Relaxed structures from a DFT study of a regular Si-O bond near the interface of SiO2 on Si0.75Ge0.25(001) strained to Si

They can include metastable forms and reference structures, such as a clean host or a free molecule. Learned potentials proposed many of the starting structures, and made any amorphous part.

A reaction's end (FGe20H7O69Si113), relaxed in r2SCAN:
210
Lattice="10.8886 0 0 0 10.8886 0 0.5327 0.1803 30.2467" pbc="T T T"
O 2.818 8.194 0.146
O 8.331 2.707 0.24
Si 4.408 4.118 0.626
Si 1.659 7.1 0.588
Si 3.94 9.316 0.621
Si 1.282 1.282 0.704
Si 7.455 7.376 0.749
Si 9.144 9.104 0.734
Si 7.251 1.565 0.752
Si 9.445 3.778 0.827
Si 2.815 5.413 1.837
Si 5.583 8.199 1.933
Si 2.827 0.036 1.96
Si 5.685 2.769 2.043
Si 8.324 5.522 1.958
Si 0.097 8.201 1.955
Si 8.291 10.847 2.085
Si 0.048 2.608 2.172
Si 4.217 1.4 3.314
Si 1.505 4.068 3.31
Si 4.206 6.771 3.25
Si 1.472 9.549 3.333
Si 7.003 4.146 3.389
Si 9.703 6.803 3.366
Si 6.854 9.547 3.399
Si 9.614 1.274 3.509
Si 2.871 8.166 4.645
Si 2.878 2.754 4.7
Ge 5.535 5.441 4.734
Si 8.298 8.181 4.7
Si 8.312 2.749 4.772
Ge 0.142 5.406 4.752
Ge 0.125 10.815 4.829
Ge 5.509 10.905 4.78
Ge 1.521 1.388 6.14
Si 4.193 4.071 6.147
Ge 1.538 6.827 6.123
Ge 6.945 6.833 6.135
Si 4.155 9.493 6.131
Ge 6.932 1.401 6.169
Si 9.664 4.052 6.171
Si 9.612 9.471 6.18
Si 5.548 2.748 7.542
Si 11.017 2.716 7.549
Si 2.871 5.436 7.533
Si 8.303 5.421 7.512
Si 11.003 8.148 7.522
Si 5.543 8.184 7.519
Si 2.843 10.864 7.522
Si 8.294 10.874 7.539
Si 4.184 1.37 8.862
Si 9.64 1.358 8.909
Si 1.516 4.058 8.887
Si 6.949 4.074 8.893
Si 4.206 6.818 8.904
Si 9.648 6.785 8.87
Si 1.478 9.505 8.881
Si 6.915 9.522 8.888
Si 8.288 8.145 10.218
Si 2.883 2.725 10.266
Si 8.299 2.732 10.282
Ge 5.573 5.426 10.29
Ge 11.002 5.397 10.255
Si 2.848 8.186 10.268
Ge 10.995 10.848 10.293
Ge 5.522 10.897 10.259
Si 9.591 9.457 11.638
Ge 1.538 1.356 11.68
Ge 6.886 1.403 11.692
Si 4.218 4.053 11.693
Si 9.657 4.057 11.685
Ge 1.509 6.778 11.666
Ge 6.975 6.811 11.708
Si 4.168 9.549 11.674
Si 11.046 2.727 13.028
Si 10.925 8.082 13
Si 5.547 8.218 13.003
Si 8.216 10.809 12.975
Si 2.906 5.418 13.063
Si 8.338 5.399 13.102
Si 2.865 10.879 13.131
Si 5.538 2.765 13.161
Si 9.599 1.304 14.207
Si 1.413 9.406 14.302
Si 1.556 4.048 14.413
Si 4.252 6.867 14.378
Si 6.878 9.511 14.427
Si 6.978 4.105 14.52
Si 9.649 6.77 14.502
Si 4.193 1.394 14.559
Si 10.891 10.777 15.515
Si 8.382 2.608 15.719
Si 2.77 8.122 15.711
Ge 11.096 5.396 15.84
Ge 5.769 5.73 15.841
Si 8.256 8.181 15.795
Si 3.029 2.946 15.935
Ge 5.581 10.891 15.918
O 1.061 0.88 16.279
Si 10.079 3.596 16.991
Si 9.467 9.719 17.007
Si 4.233 4.555 17.075
Si 3.912 9.601 17.069
Si 7.323 1.1 17.185
Si 1.829 6.529 17.179
Si 0.813 1.986 17.438
O 2.324 2.595 17.436
Ge 6.901 7.189 17.511
O 3.059 5.558 17.656
O 8.362 10.783 17.714
H 2.986 10.542 17.757
O 10.242 8.941 18.216
O 5.049 3.9 18.324
H 9.65 3.96 18.354
O 6.871 1.971 18.491
O 1.164 7.1 18.55
Si 5.277 8.591 18.612
O 11.209 1.187 18.758
Si 6.355 3.381 19.115
O 7.557 4.478 19.128
O 9.577 6.454 19.137
Si 10.661 7.674 19.148
H 8.011 9.699 19.204
Si 8.006 6.041 19.369
O 5.753 9.962 19.421
O 4.754 7.552 19.775
F 8.126 8.963 19.783
Si 10.941 1.244 20.348
O 5.875 3.108 20.621
O 10.955 8.207 20.646
O 9.348 1.177 20.708
O 0.695 2.624 20.86
O 7.772 6.297 20.968
Si 5.611 10.442 20.971
O 0.725 10.799 20.986
O 4.633 0.824 21.124
O 3.281 3.031 21.238
Si 4.578 7.68 21.387
Si 4.729 2.394 21.504
O 7.059 10.893 21.503
O 1.587 4.995 21.623
Si 10.942 9.477 21.649
O 3.05 7.288 21.743
Si 1.79 3.376 21.773
O 4.961 9.205 21.799
Si 8.589 0.309 21.865
O 9.413 9.822 22.062
O 5.541 6.671 22.191
Si 7.045 6.124 22.407
Si 2.333 6.087 22.555
O 7.029 4.575 22.906
O 5.212 2.606 23.037
O 0.865 9.14 22.996
O 8.621 1.133 23.245
O 1.521 2.837 23.27
O 3.478 5.256 23.342
O 7.731 7.006 23.582
O 1.345 6.679 23.681
Si 6.212 3.563 23.882
H 1.97 3.242 24.02
Si 0.693 8.067 24.187
O 10.04 7.784 24.487
Si 8.052 1.268 24.742
O 7.161 2.619 24.785
O 5.354 4.462 24.919
Si 3.907 5.161 24.887
Si 8.599 7.254 24.924
O 7.18 10.829 25.129
O 2.756 4.215 25.539
O 1.388 8.62 25.519
O 3.987 6.622 25.559
O 9.317 1.454 25.733
O 8.734 5.847 25.735
O 7.965 8.399 25.889
O 5.442 8.843 25.931
Si 6.883 9.58 26.132
H 2.815 10.636 26.077
O 0.755 2.702 26.371
Si 4.534 7.693 26.647
Si 2.148 9.47 26.663
Si 2.028 3.582 26.835
Si 10.151 2.254 26.857
O 9.357 3.633 27.198
Si 8.965 5.211 27.208
O 3.265 8.458 27.305
O 3.102 2.632 27.576
O 5.276 4.163 27.646
O 6.923 10.205 27.634
O 5.39 6.846 27.743
O 1.615 4.803 27.797
O 1.081 9.984 27.769
O 10.169 6.05 27.927
O 5.357 1.457 27.964
O 7.591 5.375 28.036
O 10.338 1.212 28.092
Si 4.557 2.831 28.246
Si 6.01 5.459 28.314
Si 6.15 0.247 28.709
Si 0.572 5.548 28.777
Si 11.011 10.791 28.79
O 9.907 9.766 29.403
O 1.379 6.749 29.499
O 5.108 10.202 29.529
H 7.705 7.322 29.56
O 7.219 0.952 29.688
O 4.417 3.126 29.835
O 10.918 4.468 29.842
O 5.759 5.379 29.922
H 2.345 2.415 29.972
O 0.951 0.361 30.096

A reaction's end (FGe20H7O69Si113), relaxed in r2SCAN:
210
Lattice="10.8886 0 0 0 10.8886 0 0.5327 0.1803 30.2467" pbc="T T T"
O 2.822 8.2 0.146
O 8.332 2.712 0.241
Si 4.411 4.119 0.624
Si 1.664 7.105 0.588
Si 3.944 9.321 0.62
Si 1.286 1.285 0.701
Si 9.148 9.105 0.738
Si 7.255 1.567 0.753
Si 9.444 3.783 0.832
Si 7.458 7.38 0.752
Si 2.82 5.418 1.836
Si 5.587 8.206 1.935
Si 2.832 0.043 1.958
Si 5.687 2.771 2.043
Si 8.325 5.527 1.962
Si 0.101 8.205 1.958
Si 8.296 10.852 2.086
Si 0.052 2.612 2.17
Si 4.22 1.405 3.315
Si 1.508 4.074 3.309
Si 4.21 6.777 3.251
Si 1.477 9.556 3.333
Si 7.004 4.151 3.39
Si 9.706 6.808 3.368
Si 6.858 9.553 3.4
Si 9.619 1.28 3.509
Si 2.876 8.174 4.645
Si 2.882 2.761 4.701
Ge 5.538 5.447 4.735
Si 8.302 8.188 4.702
Si 8.316 2.756 4.772
Ge 0.146 5.412 4.752
Ge 0.13 10.822 4.83
Ge 5.513 10.913 4.781
Ge 1.525 1.396 6.14
Si 4.196 4.079 6.147
Ge 1.542 6.835 6.123
Ge 6.949 6.84 6.136
Si 4.159 9.501 6.132
Ge 6.936 1.41 6.169
Si 9.668 4.059 6.171
Si 9.616 9.479 6.18
Si 0.132 2.724 7.549
Si 5.553 2.758 7.542
Si 2.875 5.445 7.533
Si 8.307 5.43 7.513
Si 5.548 8.193 7.52
Si 11.008 8.156 7.523
Si 2.848 10.874 7.523
Si 8.299 10.885 7.538
Si 4.189 1.381 8.863
Si 9.645 1.368 8.91
Si 1.52 4.067 8.886
Si 6.954 4.083 8.893
Si 4.21 6.828 8.904
Si 9.653 6.795 8.871
Si 1.482 9.514 8.882
Si 6.921 9.532 8.886
Si 8.296 8.159 10.218
Si 2.888 2.738 10.266
Si 8.304 2.744 10.284
Ge 5.578 5.438 10.289
Ge 11.007 5.407 10.255
Si 2.853 8.197 10.269
Ge 5.528 10.907 10.258
Ge 11 10.858 10.294
Si 9.598 9.469 11.643
Ge 1.541 1.369 11.679
Ge 6.892 1.412 11.693
Si 4.222 4.068 11.693
Si 9.662 4.069 11.687
Ge 1.513 6.788 11.667
Ge 6.979 6.828 11.703
Si 4.173 9.562 11.672
Si 11.048 2.735 13.031
Si 10.934 8.094 13.005
Si 5.553 8.233 13.001
Si 8.224 10.822 12.98
Si 2.911 5.433 13.066
Si 8.345 5.422 13.096
Si 2.87 10.893 13.128
Si 5.542 2.777 13.157
Si 9.607 1.313 14.218
Si 1.423 9.422 14.304
Si 1.558 4.06 14.411
Si 4.255 6.888 14.38
Si 6.884 9.522 14.428
Si 6.984 4.125 14.502
Si 9.651 6.789 14.507
Si 4.194 1.409 14.555
Si 10.894 10.774 15.527
Si 8.386 2.644 15.707
Si 2.783 8.15 15.725
Ge 11.103 5.412 15.838
Ge 5.768 5.733 15.826
Si 8.262 8.202 15.806
Si 3.028 2.956 15.935
Ge 5.595 10.917 15.911
O 1.071 0.88 16.282
Si 10.089 3.609 16.988
Si 9.461 9.742 17.036
Si 4.23 4.569 17.067
Si 3.934 9.638 17.081
Si 7.335 1.137 17.164
Si 1.832 6.548 17.177
Si 0.816 1.989 17.436
O 2.325 2.603 17.437
Ge 6.911 7.168 17.497
O 3.064 5.578 17.65
O 8.395 10.859 17.659
H 3.017 10.569 17.794
O 10.237 8.957 18.239
O 5.046 3.922 18.321
H 9.669 3.968 18.354
O 6.852 1.979 18.481
O 1.164 7.115 18.548
Si 5.289 8.558 18.587
O 11.213 1.192 18.757
Si 6.355 3.395 19.1
O 7.568 4.477 19.1
O 9.584 6.452 19.137
Si 10.659 7.682 19.152
Si 8.016 6.038 19.369
O 5.932 9.864 19.452
H 7.452 9.388 19.607
O 4.723 7.554 19.758
F 8.158 8.804 19.876
Si 10.942 1.231 20.346
O 5.878 3.137 20.611
O 9.351 1.164 20.715
O 10.961 8.193 20.657
O 0.694 2.608 20.871
O 4.674 0.822 21.03
O 7.777 6.244 20.974
Si 5.636 10.427 20.977
O 0.733 10.786 20.98
O 3.283 3.001 21.234
Si 4.559 7.676 21.371
Si 4.742 2.384 21.474
O 7.072 10.855 21.548
O 1.592 4.973 21.625
O 3.038 7.276 21.735
Si 10.957 9.466 21.654
Si 1.795 3.354 21.777
O 4.92 9.213 21.775
Si 8.61 0.298 21.881
O 9.435 9.817 22.085
O 5.543 6.685 22.17
Si 7.034 6.108 22.405
Si 2.331 6.072 22.553
O 6.994 4.565 22.915
O 5.227 2.553 23.012
O 0.885 9.129 22.999
O 8.638 1.133 23.252
O 1.535 2.818 23.276
O 3.488 5.253 23.336
O 7.717 6.989 23.583
O 1.346 6.663 23.683
Si 6.195 3.53 23.878
H 1.97 3.236 24.027
Si 0.692 8.052 24.185
O 10.033 7.771 24.462
Si 8.059 1.259 24.747
O 7.157 2.601 24.785
O 5.321 4.401 24.922
Si 3.9 5.149 24.885
Si 8.598 7.242 24.917
O 7.191 10.816 25.125
O 2.725 4.231 25.533
O 1.369 8.596 25.529
O 4.011 6.609 25.555
O 9.318 1.451 25.743
O 8.74 5.837 25.731
O 7.97 8.387 25.888
O 5.447 8.839 25.933
Si 6.89 9.572 26.133
H 2.807 10.614 26.056
O 0.755 2.699 26.384
Si 4.54 7.686 26.646
Si 2.143 9.454 26.659
Si 2.028 3.583 26.839
Si 10.151 2.251 26.868
O 9.356 3.63 27.206
Si 8.973 5.211 27.208
O 3.264 8.445 27.296
O 3.119 2.636 27.558
O 5.293 4.166 27.647
O 6.93 10.203 27.633
O 5.396 6.848 27.748
O 1.627 4.796 27.817
O 1.088 9.982 27.771
O 10.184 6.05 27.916
O 5.368 1.459 27.963
O 7.603 5.386 28.04
O 10.34 1.208 28.101
Si 4.569 2.835 28.241
Si 6.021 5.463 28.319
Si 6.158 0.247 28.708
Si 0.577 5.552 28.781
Si 11.017 10.786 28.794
O 9.912 9.761 29.405
O 1.381 6.756 29.499
O 5.113 10.203 29.526
H 7.709 7.328 29.564
O 7.227 0.951 29.688
O 4.417 3.132 29.829
O 10.912 4.48 29.846
O 5.768 5.38 29.926
H 2.343 2.413 29.961
O 0.956 0.356 30.1

A reaction's end (FGe20H7O69Si113), relaxed in r2SCAN:
210
Lattice="10.8886 0 0 0 10.8886 0 0.5327 0.1803 30.2467" pbc="T T T"
O 2.82 8.203 0.142
O 8.331 2.716 0.239
Si 4.415 4.121 0.634
Si 1.663 7.108 0.59
Si 3.941 9.325 0.619
Si 1.291 1.286 0.702
Si 7.46 7.387 0.749
Si 9.153 9.113 0.739
Si 7.254 1.572 0.756
Si 9.449 3.782 0.829
Si 2.818 5.42 1.839
Si 5.586 8.21 1.933
Si 2.833 0.046 1.963
Si 8.329 5.532 1.955
Si 0.103 8.211 1.961
Si 5.69 2.777 2.051
Si 8.296 10.857 2.088
Si 0.048 2.607 2.171
Si 4.218 1.411 3.318
Si 1.503 4.075 3.308
Si 4.207 6.783 3.252
Si 1.474 9.563 3.337
Si 7.007 4.162 3.389
Si 9.704 6.814 3.367
Si 6.855 9.559 3.4
Si 9.613 1.284 3.517
Si 2.872 8.18 4.647
Si 2.878 2.767 4.702
Ge 5.538 5.455 4.736
Si 8.299 8.195 4.703
Ge 5.509 0.03 4.781
Si 8.312 2.767 4.774
Ge 0.142 5.417 4.75
Ge 0.126 10.827 4.837
Ge 1.52 1.405 6.145
Si 4.194 4.086 6.147
Ge 1.534 6.842 6.122
Ge 6.945 6.85 6.139
Si 4.153 9.511 6.134
Ge 6.926 1.424 6.166
Si 9.662 4.07 6.173
Si 9.61 9.484 6.186
Si 11.013 2.735 7.55
Si 5.545 2.766 7.548
Si 8.303 5.44 7.517
Si 2.871 5.454 7.528
Si 5.542 8.204 7.52
Si 11.002 8.159 7.529
Si 2.842 10.882 7.528
Si 8.287 10.9 7.532
Si 4.178 1.39 8.873
Si 9.631 1.379 8.905
Si 1.515 4.079 8.881
Si 6.947 4.096 8.897
Si 4.2 6.84 8.9
Si 9.648 6.799 8.885
Si 1.475 9.522 8.886
Si 6.91 9.553 8.882
Si 8.288 8.188 10.209
Si 2.868 2.748 10.269
Si 8.298 2.756 10.287
Ge 11.014 5.41 10.267
Ge 5.567 5.455 10.284
Si 2.847 8.204 10.274
Ge 5.515 10.914 10.27
Ge 10.981 10.867 10.285
Si 9.591 9.483 11.649
Ge 1.51 1.373 11.674
Ge 6.885 1.424 11.693
Si 4.201 4.09 11.682
Si 9.67 4.065 11.695
Ge 1.506 6.808 11.683
Ge 6.96 6.871 11.681
Si 4.159 9.566 11.689
Si 8.361 5.487 13.031
Si 10.928 8.118 13.024
Si 5.543 8.247 13.033
Si 8.215 10.834 12.987
Si 11.028 2.708 13.069
Si 5.515 2.792 13.131
Si 2.907 5.453 13.078
Si 2.814 10.883 13.12
Si 9.582 1.275 14.286
Si 1.552 4.067 14.407
Si 6.984 4.202 14.378
Si 4.236 6.912 14.42
Si 1.386 9.434 14.37
Si 4.136 1.407 14.5
Si 9.632 6.82 14.513
Si 6.889 9.547 14.454
Si 8.349 2.766 15.599
Si 10.848 10.742 15.67
Ge 11.095 5.434 15.818
Ge 5.828 5.745 15.784
Si 2.755 8.162 15.792
Si 3.022 2.943 15.916
Si 8.269 8.243 15.856
Ge 5.519 10.937 15.857
O 1.046 0.898 16.317
Si 10.047 3.642 16.949
Si 7.135 1.384 16.993
Si 4.316 4.529 16.982
Si 3.956 9.635 17.125
Si 1.859 6.472 17.197
Si 9.669 9.447 17.256
Si 0.786 2.041 17.436
O 2.297 2.654 17.421
O 8.319 0.338 17.525
O 3.163 5.557 17.456
Ge 6.941 7.155 17.517
O 10.778 8.295 17.735
H 3.055 10.57 17.857
H 9.575 3.986 18.301
O 6.707 2.086 18.402
O 5.021 4.062 18.369
H 8.292 0.263 18.491
Si 5.352 8.563 18.618
O 11.181 1.264 18.77
O 1.344 6.596 18.751
F 9.131 9.535 18.833
Si 6.289 3.462 19.137
Si 10.867 7.385 19.09
O 7.549 4.481 19.219
O 9.623 6.343 19.215
Si 8.036 6.031 19.408
O 5.97 9.846 19.473
O 4.737 7.542 19.758
Si 10.896 1.249 20.355
O 11.077 8.19 20.471
O 5.804 3.123 20.621
O 9.293 1.138 20.684
O 0.609 2.609 20.948
O 0.69 10.787 20.945
O 4.655 0.784 21.018
O 7.769 6.374 20.987
Si 5.639 10.396 20.97
O 3.215 2.932 21.255
Si 4.549 7.662 21.367
Si 4.688 2.338 21.477
Si 10.937 9.408 21.514
O 7.036 10.87 21.61
O 1.572 4.952 21.671
O 3.031 7.247 21.732
Si 8.602 0.203 21.839
Si 1.751 3.333 21.826
O 4.912 9.193 21.783
O 9.361 9.664 21.82
O 5.519 6.67 22.185
Si 7.02 6.126 22.408
Si 2.339 6.052 22.574
O 6.995 4.559 22.846
O 0.797 9.079 22.898
O 5.196 2.533 23.004
O 8.793 0.912 23.271
O 1.509 2.808 23.332
O 3.497 5.222 23.344
O 7.69 6.976 23.615
O 1.366 6.67 23.702
Si 6.22 3.501 23.812
H 1.98 3.214 24.067
Si 0.671 8.061 24.142
O 10.024 7.756 24.461
O 7.244 2.553 24.623
Si 8.121 1.196 24.708
O 5.375 4.359 24.897
Si 3.949 5.109 24.883
Si 8.592 7.23 24.934
O 7.203 10.803 25.136
O 1.363 8.694 25.44
O 4.071 6.574 25.54
O 2.779 4.201 25.552
O 9.338 1.444 25.74
O 8.745 5.824 25.739
O 7.972 8.374 25.91
O 5.449 8.838 25.943
Si 6.894 9.564 26.147
H 2.845 10.636 26.088
O 0.762 2.711 26.386
Si 4.542 7.672 26.635
Si 2.142 9.467 26.627
Si 2.041 3.582 26.849
Si 10.161 2.25 26.866
O 9.352 3.62 27.211
Si 8.969 5.2 27.217
O 3.23 8.407 27.241
O 3.108 2.628 27.594
O 5.273 4.174 27.649
O 6.932 10.201 27.643
O 1.079 9.968 27.744
O 1.632 4.812 27.804
O 5.387 6.854 27.763
O 10.176 6.041 27.929
O 5.376 1.466 27.96
O 7.593 5.379 28.039
O 10.353 1.208 28.099
Si 4.568 2.834 28.252
Si 6.013 5.465 28.324
Si 6.157 0.251 28.711
Si 0.581 5.549 28.783
Si 11.031 10.783 28.783
O 9.925 9.767 29.408
O 1.377 6.756 29.505
O 5.102 10.212 29.523
H 7.709 7.336 29.56
O 7.221 0.952 29.696
O 4.434 3.125 29.841
O 10.928 4.465 29.844
O 5.768 5.38 29.932
H 2.35 2.435 29.986
O 0.994 0.353 30.073

A reaction's end (FGe20H7O69Si113), relaxed in HSE06:
210
Lattice="10.8886 0 0 0 10.8886 0 0.5327 0.1803 30.2467" pbc="T T T"
O 2.827 8.186 0.174
O 8.329 2.708 0.271
Si 4.417 4.125 0.635
Si 1.669 7.093 0.608
Si 3.945 9.31 0.644
Si 1.288 1.271 0.715
Si 7.252 1.563 0.771
Si 7.467 7.374 0.779
Si 9.156 9.106 0.754
Si 9.445 3.775 0.852
Si 2.829 5.415 1.856
Si 2.823 0.024 1.978
Si 8.326 5.518 1.983
Si 0.103 8.194 1.97
Si 5.591 8.196 1.952
Si 5.683 2.766 2.053
Si 8.294 10.845 2.099
Si 0.056 2.6 2.181
Si 4.215 1.396 3.321
Si 1.513 4.063 3.316
Si 4.212 6.771 3.266
Si 1.475 9.539 3.349
Si 7.002 4.14 3.401
Si 9.707 6.8 3.38
Si 6.86 9.544 3.41
Si 9.617 1.272 3.519
Si 2.881 2.751 4.707
Ge 5.537 5.436 4.745
Si 2.876 8.161 4.656
Si 8.302 8.179 4.707
Si 8.315 2.746 4.777
Ge 0.148 5.4 4.757
Ge 0.125 10.81 4.838
Ge 5.509 10.903 4.784
Ge 1.523 1.385 6.145
Ge 1.541 6.821 6.13
Ge 6.948 6.83 6.141
Si 4.157 9.49 6.137
Ge 6.934 1.398 6.173
Si 9.667 4.048 6.174
Si 4.194 4.065 6.154
Si 9.612 9.466 6.187
Si 5.55 2.745 7.543
Si 2.873 5.43 7.537
Si 8.306 5.415 7.512
Si 11.004 8.143 7.523
Si 5.543 8.181 7.521
Si 2.845 10.859 7.524
Si 8.294 10.87 7.541
Si 11.016 2.712 7.55
Si 4.185 1.367 8.858
Si 9.639 1.355 8.906
Si 1.516 4.052 8.885
Si 6.952 4.069 8.889
Si 4.206 6.816 8.902
Si 9.649 6.781 8.867
Si 1.479 9.499 8.877
Si 6.916 9.517 8.886
Ge 11.002 5.395 10.249
Si 8.288 8.139 10.21
Si 2.884 2.72 10.258
Si 8.298 2.728 10.277
Ge 5.574 5.421 10.282
Si 2.847 8.183 10.262
Ge 10.995 10.843 10.285
Ge 5.523 10.894 10.255
Si 9.59 9.452 11.627
Ge 1.539 1.349 11.669
Ge 6.886 1.4 11.69
Si 4.218 4.047 11.681
Si 9.655 4.054 11.675
Ge 1.508 6.775 11.663
Ge 6.974 6.807 11.699
Si 4.165 9.546 11.664
Si 11.044 2.723 13.01
Si 10.921 8.084 12.992
Si 5.542 8.214 12.988
Si 8.218 10.8 12.964
Si 2.909 5.411 13.05
Si 8.335 5.393 13.088
Si 2.864 10.873 13.121
Si 5.532 2.763 13.152
Si 9.604 1.3 14.186
Si 1.413 9.405 14.292
Si 1.553 4.041 14.391
Si 4.251 6.862 14.361
Si 6.873 9.505 14.409
Si 4.186 1.389 14.546
Si 6.974 4.102 14.502
Si 9.64 6.769 14.483
Si 10.886 10.775 15.5
Si 8.38 2.601 15.687
Si 2.772 8.116 15.693
Ge 11.094 5.393 15.806
Ge 5.769 5.73 15.825
Si 8.238 8.169 15.777
Si 3.016 2.94 15.917
Ge 5.577 10.883 15.899
O 1.04 0.863 16.296
Si 10.07 3.598 16.953
Si 4.225 4.551 17.049
Si 9.453 9.709 16.972
Si 3.912 9.593 17.055
Si 7.321 1.1 17.156
Si 1.824 6.521 17.151
Si 0.799 1.993 17.429
O 2.309 2.596 17.412
Ge 6.892 7.186 17.508
O 3.053 5.553 17.627
H 2.982 10.537 17.727
O 8.358 10.78 17.681
O 10.232 8.924 18.171
O 5.05 3.899 18.292
H 9.623 3.975 18.305
O 6.873 1.982 18.453
O 1.149 7.091 18.515
Si 5.268 8.595 18.614
O 11.192 1.236 18.768
Si 6.348 3.38 19.091
O 7.547 4.478 19.124
O 9.57 6.456 19.134
Si 10.655 7.673 19.118
H 8.028 9.723 19.142
Si 8.003 6.037 19.367
O 5.724 9.969 19.419
F 8.108 8.989 19.723
O 4.755 7.559 19.78
Si 10.928 1.27 20.356
O 5.853 3.096 20.588
O 10.965 8.228 20.601
O 9.339 1.199 20.722
O 0.681 2.64 20.886
O 7.773 6.289 20.965
Si 5.599 10.448 20.967
O 0.712 10.817 20.972
O 4.617 0.824 21.122
O 3.269 3.034 21.241
Si 4.585 7.689 21.39
Si 4.716 2.393 21.488
O 7.048 10.903 21.49
O 1.587 5.001 21.65
Si 10.933 9.486 21.615
O 3.063 7.285 21.748
Si 1.786 3.383 21.79
O 4.956 9.214 21.801
Si 8.58 0.305 21.856
O 9.399 9.813 22.011
O 5.56 6.697 22.198
Si 7.055 6.13 22.409
Si 2.338 6.098 22.569
O 7.013 4.584 22.907
O 5.213 2.607 23.013
O 0.842 9.148 22.966
O 8.624 1.086 23.256
O 1.526 2.837 23.284
O 3.476 5.27 23.361
O 7.764 6.995 23.581
O 1.35 6.708 23.683
Si 6.203 3.557 23.869
H 1.965 3.247 24.032
Si 0.695 8.097 24.177
O 10.051 7.807 24.509
Si 8.051 1.261 24.744
O 7.161 2.61 24.755
O 5.338 4.428 24.921
Si 3.907 5.155 24.9
Si 8.614 7.263 24.93
O 7.176 10.837 25.159
O 1.406 8.681 25.483
O 2.743 4.228 25.553
O 4.013 6.61 25.574
O 9.315 1.472 25.728
O 8.758 5.864 25.751
O 7.96 8.405 25.883
O 5.443 8.841 25.959
H 2.841 10.659 26.124
Si 6.88 9.582 26.151
O 0.759 2.699 26.391
Si 4.534 7.687 26.663
Si 2.154 9.483 26.666
Si 2.029 3.583 26.849
Si 10.15 2.256 26.86
O 9.363 3.638 27.201
Si 8.977 5.217 27.218
O 3.251 8.445 27.297
O 3.116 2.643 27.58
O 5.3 4.158 27.662
O 6.916 10.204 27.654
O 1.612 4.79 27.823
O 5.383 6.841 27.765
O 1.073 9.976 27.767
O 10.18 6.045 27.948
O 5.355 1.456 27.998
O 7.599 5.389 28.037
O 10.329 1.199 28.083
Si 4.565 2.838 28.261
Si 6.021 5.46 28.327
Si 6.151 0.246 28.733
Si 0.576 5.54 28.802
Si 11.011 10.788 28.79
O 9.919 9.765 29.425
O 1.391 6.731 29.526
H 7.721 7.312 29.593
O 5.117 10.202 29.56
O 7.221 0.951 29.708
O 4.409 3.148 29.843
O 10.913 4.472 29.869
O 5.777 5.375 29.934
H 2.383 2.403 30.005
O 0.958 0.375 30.082
